According to HSE, BaCdGa2Al in I-4m2 has an elastic tensor component C33 of 94.73 GPa, an elastic tensor component C44 of 49.66 GPa, a VRH Poisson's ratio of 0.188, a polycrystalline longitudinal elastic wave velocity vl of 4.235 km s⁻¹, a transverse acoustic velocity vT in polycrystalline form of 2.626 km s⁻¹ and a θD^el of 299.4 K.

At the GGA-PBEsol level, rhombohedral CuSr₂O₂I in R3̄m shows an elastic tensor component C33 of 81.10 GPa, an elastic tensor component C44 of 16.31 GPa, a VRH Poisson's ratio of 0.329, a polycrystalline longitudinal elastic wave velocity vl of 4.006 km s⁻¹, a transverse acoustic velocity vT in polycrystalline form of 2.024 km s⁻¹ and a θD^el of 236.4 K.

According to GGA-PBEsol, rhombohedral GaCuMgSr in R3m has an elastic tensor component C33 of 42.39 GPa, an elastic tensor component C44 of 15.40 GPa, a ħω_p (directional average) of 4.753 eV, an intraband plasma frequency ωp (E ∥ ab) of 5.352 eV, an unscreened plasma frequency along c of 3.239 eV and a ρ0λ averaged over transport directions of 13.88 10⁻¹⁶ Ω m².

According to HISS, GaAl4N5 in I-4 has an elastic tensor component C33 of 323.1 GPa, an elastic tensor component C44 of 200.5 GPa, a VRH Poisson's ratio of 0.246, an empirical Vickers hardness estimate of 20.48 GPa, a polycrystalline longitudinal elastic wave velocity vl of 10.11 km s⁻¹ and a transverse acoustic velocity vT in polycrystalline form of 5.864 km s⁻¹.

At the HSE level, tetragonal In₂Co₃W in P4/mmm shows an elastic tensor component C33 of 265.6 GPa, an elastic tensor component C44 of 103.8 GPa, a VRH Poisson's ratio of 0.285, a polycrystalline longitudinal elastic wave velocity vl of 5.047 km s⁻¹, a transverse acoustic velocity vT in polycrystalline form of 2.768 km s⁻¹ and a θD^el of 382.0 K.

At the GGA-PBEsol level, rhombohedral Mg₃BaC₄N₈ in R3̄m shows an elastic tensor component C33 of 248.8 GPa, an elastic tensor component C44 of 8.77 GPa, a Γ-point frequency of the computational cell's topmost phonon branch of 2096 cm^-1 and a VRH Poisson's ratio of 0.363.

According to GGA-PBEsol, LaAg2Al2 in I4/mmm has an elastic tensor component C33 of 113.8 GPa, an elastic tensor component C44 of 36.57 GPa, a ħω_p (directional average) of 5.158 eV, an intraband plasma frequency ωp (E ∥ ab) of 4.843 eV, an unscreened plasma frequency along c of 5.736 eV and a ρ0λ averaged over transport directions of 11.74 10⁻¹⁶ Ω m².

According to rev-vdW-DF2, La2GaAl2Ge in P-6m2 has an elastic tensor component C33 of 98.36 GPa, an elastic tensor component C44 of 60.56 GPa, a VRH Poisson's ratio of 0.195, a polycrystalline longitudinal elastic wave velocity vl of 5.061 km s⁻¹, a transverse acoustic velocity vT in polycrystalline form of 3.117 km s⁻¹ and a θD^el of 354.3 K.

According to GGA-PBEsol, tetragonal Ga₃AgCa in I4̄m2 has an elastic tensor component C33 of 116.6 GPa, an elastic tensor component C44 of 29.32 GPa, a ħω_p (directional average) of 5.689 eV, an intraband plasma frequency ωp (E ∥ ab) of 5.486 eV, an unscreened plasma frequency along c of 6.075 eV and a ρ0λ averaged over transport directions of 13.07 10⁻¹⁶ Ω m².

According to rVV10, Pt4S3Se5 in P3m1 has an elastic tensor component C33 of 37.87 GPa, an elastic tensor component C44 of 27.95 GPa and a VRH Poisson's ratio of 0.246.

According to LC-ωPBE+SOC, K2CaPbBr6 in R3 has an elastic tensor component C33 of 22.46 GPa, an elastic tensor component C44 of 9.45 GPa, a VRH Poisson's ratio of 0.343, a polycrystalline longitudinal elastic wave velocity vl of 2.865 km s⁻¹, a transverse acoustic velocity vT in polycrystalline form of 1.401 km s⁻¹ and a θD^el of 141.0 K.

According to GGA-PBEsol, Ta2W2Mo in I4mm has an elastic tensor component C33 of 440.2 GPa, an elastic tensor component C44 of 99.06 GPa, a ħω_p (directional average) of 7.207 eV, an intraband plasma frequency ωp (E ∥ ab) of 7.529 eV, an unscreened plasma frequency along c of 6.516 eV and a ρ0λ averaged over transport directions of 8.190 10⁻¹⁶ Ω m².

According to GGA-PBEsol, tetragonal Fe₂BaPAs in I4mm has an elastic tensor component C33 of 106.4 GPa, an elastic tensor component C44 of 56.34 GPa, a VRH Poisson's ratio of 0.254, a polycrystalline longitudinal elastic wave velocity vl of 5.019 km s⁻¹, a transverse acoustic velocity vT in polycrystalline form of 2.881 km s⁻¹ and a θD^el of 363.8 K.

According to GGA-PBEsol, hexagonal MgMo₄GeC₂ in P6̄m2 has an elastic tensor component C33 of 288.3 GPa, an elastic tensor component C44 of 114.2 GPa, a VRH Poisson's ratio of 0.248, a polycrystalline longitudinal elastic wave velocity vl of 6.431 km s⁻¹, a transverse acoustic velocity vT in polycrystalline form of 3.723 km s⁻¹ and a θD^el of 515.6 K.

At the GGA-PBEsol level, hexagonal Ag₃CaSi₂ in P6/mmm shows an elastic tensor component C33 of 164.9 GPa, an elastic tensor component C44 of 26.56 GPa, a ħω_p (directional average) of 5.546 eV, an intraband plasma frequency ωp (E ∥ ab) of 5.353 eV, an unscreened plasma frequency along c of 5.915 eV and a ρ0λ averaged over transport directions of 12.04 10⁻¹⁶ Ω m².

According to GGA-PBEsol, hexagonal Ni₂Y₂Te in P6̄m2 has an elastic tensor component C33 of 136.3 GPa, an elastic tensor component C44 of 28.75 GPa, a ħω_p (directional average) of 3.042 eV, an intraband plasma frequency ωp (E ∥ ab) of 3.342 eV, a ρ0λ averaged over transport directions of 14.66 10⁻¹⁶ Ω m² and an in-plane ρ0 × λ (⊥ c) of 12.04 10⁻¹⁶ Ω m².

According to GGA-PBEsol, hexagonal SnV₃C₂ in P6₃/mmc has an elastic tensor component C33 of 334.8 GPa, an elastic tensor component C44 of 83.86 GPa, a VRH Poisson's ratio of 0.291, a polycrystalline longitudinal elastic wave velocity vl of 6.798 km s⁻¹, a transverse acoustic velocity vT in polycrystalline form of 3.688 km s⁻¹ and a θD^el of 541.5 K.

At the GGA-PBEsol level, trigonal AlYMgSi₂ in P3m1 shows an elastic tensor component C33 of 121.1 GPa, an elastic tensor component C44 of 55.83 GPa, a VRH Poisson's ratio of 0.231, a polycrystalline longitudinal elastic wave velocity vl of 6.641 km s⁻¹, a transverse acoustic velocity vT in polycrystalline form of 3.929 km s⁻¹ and a θD^el of 471.5 K.

According to HSE, tetragonal Al₃CuRu₂ in P4/mmm has an elastic tensor component C33 of 323.0 GPa, an elastic tensor component C44 of 104.7 GPa, a VRH Poisson's ratio of 0.246, a polycrystalline longitudinal elastic wave velocity vl of 6.693 km s⁻¹, a transverse acoustic velocity vT in polycrystalline form of 3.886 km s⁻¹ and a θD^el of 543.3 K.

According to GGA-PBEsol, Ti3C2V in P63/mmc has an elastic tensor component C33 of 256.5 GPa, an elastic tensor component C44 of 39.21 GPa, a VRH Poisson's ratio of 0.341, a polycrystalline longitudinal elastic wave velocity vl of 7.056 km s⁻¹, a transverse acoustic velocity vT in polycrystalline form of 3.465 km s⁻¹ and a θD^el of 506.3 K.

At the GGA-PBEsol level, rhombohedral AuBa₂N in R3m shows an elastic tensor component C33 of 83.34 GPa, an elastic tensor component C44 of 22.64 GPa, a VRH Poisson's ratio of 0.324, a polycrystalline longitudinal elastic wave velocity vl of 2.928 km s⁻¹, a transverse acoustic velocity vT in polycrystalline form of 1.495 km s⁻¹ and a θD^el of 166.2 K.

At the GGA-PBEsol level, tetragonal CoPtSr₂Si₂ in P4̄m2 shows an elastic tensor component C33 of 28.85 GPa, an elastic tensor component C44 of 26.09 GPa, a VRH Poisson's ratio of 0.174, a polycrystalline longitudinal elastic wave velocity vl of 3.580 km s⁻¹, a transverse acoustic velocity vT in polycrystalline form of 2.249 km s⁻¹ and a θD^el of 260.8 K.

At the GGA-PBEsol level, trigonal SnAg₂STe₂ in P3m1 shows an elastic tensor component C33 of 87.99 GPa, an elastic tensor component C44 of 29.78 GPa, a VRH Poisson's ratio of 0.369, a polycrystalline longitudinal elastic wave velocity vl of 3.631 km s⁻¹, a transverse acoustic velocity vT in polycrystalline form of 1.652 km s⁻¹ and a θD^el of 194.2 K.

According to GGA-PBEsol, tetragonal RhMo₂Ti₂ in I4/mmm has an elastic tensor component C33 of 370.1 GPa, an elastic tensor component C44 of 90.00 GPa, a ħω_p (directional average) of 3.977 eV, an intraband plasma frequency ωp (E ∥ ab) of 4.539 eV, a ρ0λ averaged over transport directions of 15.80 10⁻¹⁶ Ω m² and an in-plane ρ0 × λ (⊥ c) of 11.82 10⁻¹⁶ Ω m².

According to BLYP, rhombohedral IrLuF₆ in R3̄ has an elastic tensor component C33 of 59.84 GPa, an elastic tensor component C44 of 40.57 GPa, a VRH Poisson's ratio of 0.183, a polycrystalline longitudinal elastic wave velocity vl of 2.936 km s⁻¹, a transverse acoustic velocity vT in polycrystalline form of 1.828 km s⁻¹ and a θD^el of 239.4 K.

At the GFN1-xTB (tight binding) level, tetragonal ZrSi₄C₅ in I4̄ shows an elastic tensor component C33 of 262.1 GPa, an elastic tensor component C44 of 104.8 GPa, a VRH Poisson's ratio of 0.311, a polycrystalline longitudinal elastic wave velocity vl of 8.967 km s⁻¹, a transverse acoustic velocity vT in polycrystalline form of 4.692 km s⁻¹ and a θD^el of 681.0 K.

At the r²SCAN level, tetragonal ZnAu₂Sc₃ in P4/mmm shows an elastic tensor component C33 of 130.4 GPa, an elastic tensor component C44 of 59.58 GPa, a VRH Poisson's ratio of 0.310, a polycrystalline longitudinal elastic wave velocity vl of 4.321 km s⁻¹, a transverse acoustic velocity vT in polycrystalline form of 2.265 km s⁻¹ and a θD^el of 282.5 K.

At the GGA-PBEsol level, tetragonal PdIrNb₆ in I4/mmm shows an elastic tensor component C33 of 316.0 GPa, an elastic tensor component C44 of 54.10 GPa, a VRH Poisson's ratio of 0.397, a polycrystalline longitudinal elastic wave velocity vl of 5.075 km s⁻¹, a transverse acoustic velocity vT in polycrystalline form of 2.099 km s⁻¹ and a θD^el of 276.5 K.

According to GGA-PBEsol, hexagonal TlHf₂N in P6₃/mmc has an elastic tensor component C33 of 241.7 GPa, an elastic tensor component C44 of 85.89 GPa, a VRH Poisson's ratio of 0.267, a polycrystalline longitudinal elastic wave velocity vl of 4.315 km s⁻¹, a transverse acoustic velocity vT in polycrystalline form of 2.432 km s⁻¹ and a θD^el of 315.6 K.

According to GGA-PBEsol, tetragonal In₆ScY in P4/mmm has an elastic tensor component C33 of 112.8 GPa, an elastic tensor component C44 of 37.06 GPa, a VRH Poisson's ratio of 0.251, a polycrystalline longitudinal elastic wave velocity vl of 3.987 km s⁻¹, a transverse acoustic velocity vT in polycrystalline form of 2.299 km s⁻¹ and a θD^el of 266.2 K.

According to GGA-PBEsol, tetragonal MgCaSi₂N₄ in I4̄ has an elastic tensor component C33 of 129.0 GPa, an elastic tensor component C44 of 128.3 GPa, a VRH Poisson's ratio of 0.269, a polycrystalline longitudinal elastic wave velocity vl of 8.785 km s⁻¹, a transverse acoustic velocity vT in polycrystalline form of 4.941 km s⁻¹ and a θD^el of 730.8 K.

At the GGA-PBEsol level, trigonal GaYMgGe₂ in P3m1 shows an elastic tensor component C33 of 110.2 GPa, an elastic tensor component C44 of 46.36 GPa, a ħω_p (directional average) of 2.349 eV, an intraband plasma frequency ωp (E ∥ ab) of 2.384 eV, a ρ0λ averaged over transport directions of 49.17 10⁻¹⁶ Ω m² and an in-plane ρ0 × λ (⊥ c) of 47.66 10⁻¹⁶ Ω m².